Mn2GeSe4 (space group I-42m), uniaxially strained by -0.8% along [001] | LDA | largest on-site spin moment: 3.692 Bohr magnetons | magnetocrystalline anisotropy energy (positive for an easy axis): -0.126 meV per atom | K_MCA (> 0 for an easy axis): -0.845 MJ/m³ | M_orb for the most magnetic atomic species: 0.023 Bohr magnetons
Sr3NiSb2O9 (space group P-3m1) | HSE03 | largest on-site spin moment: 1.737 Bohr magnetons